Simulation summary

compound & case & method & remark & result \\
\hline
Rh self-diffusion along the coincidence interface of Rh(111) with Ti(0001) & 16:13 coincidence cell, rotation angle 13.9°, Ti strained by 1.6% and 1.6% & DFT (PBEsol) & the same calculation in r2SCAN missed its lab check; an idealized interface; metastable, as the host can rebuild around the defect; the defect probably lies lower away from the interface; a lower path may exist & activation energy in the easiest direction minus the bulk value -0.85 eV \\
wurtzite-phase Al₀.₆₇Sc₀.₃₃N(0001) layer between two molybdenum (110) contacts held at the same potential & 10 cation planes thick, ordered alloy with zigzag chains of the rarer cation, bcc Mo strained to fit the film, abrupt single-domain model, planes counted from the interface that the polarization points away from & r2SCAN+rVV10 & not checked against measurements & average atoms-in-molecules (AIM) charge per cation in cation layer 7 2.23 e; average atoms-in-molecules (AIM) charge per cation in cation layer 8 2.23 e; average atoms-in-molecules (AIM) charge per cation in cation layer 9 2.22 e; average atoms-in-molecules (AIM) charge per cation in cation layer 10 2.04 e \\
Ge-doped t-Hf₀.₅Zr₀.₅O₂ (P42/nmc, 6.25% Ge on cation sites) & lattice-matched to the polar phase's (111) plane under -1% biaxial strain, own minimum-energy orientation, cation disorder from a single Hf₁₅Zr₁₅Ge₂O₆₄ SQS & r2SCAN+rVV10 & the tetragonal cell is distorted, and is tetragonal only on average & V/N_cation 33.54 Å^3; mean biaxial stress (tension positive) 0.6 GPa \\
bare Ru(0001) & ordered monolayer of the thiol C8H18S (R-SH → RS* + ½ H2, R = octyl), 5.29 molecules per nm², 1 per cell & r2SCAN+rVV10 on rev-vdW-DF2 geometries & not checked against measurements & energy change per molecule on reaction of the gas with the uncoated surface (negative if energy is released) -2.87 eV; WF of the uncoated surface 5.17 eV \\